compound	method	remark	result
isolated Ru adatom on Pd(111) at an A step (square microfacet)	GGA-PBEsol	the same calculation in r2SCAN+rVV10 missed its lab check on barriers; the adatom is metastable, as it's lower once it enters or rearranges the surface	Ea for hopping on the upper terrace 0.054 eV; migration barrier along the step bottom, by hopping 0.727 eV; hopping barrier for interlayer transport down the step, measured from the upper-edge site 0.758 eV; ES barrier for descent by hopping, E_saddle(step) − E_saddle(terrace) 0.747 eV; push-out barrier for step descent, from the upper edge 0.007 eV; Ehrlich–Schwoebel barrier for exchange (step-descent saddle energy minus terrace saddle energy) -0.005 eV
a single Mg adatom at an A step (with a square microfacet) of Re(0001)	RPBE	the same calculation in r2SCAN+rVV10 missed its lab check on barriers	Ea for hopping on the upper terrace 0.070 eV; migration barrier along the step bottom, by hopping 0.257 eV; hopping barrier for interlayer transport down the step, measured from the upper-edge site 0.390 eV; ES barrier for descent by hopping, E_saddle(step) − E_saddle(terrace) 0.332 eV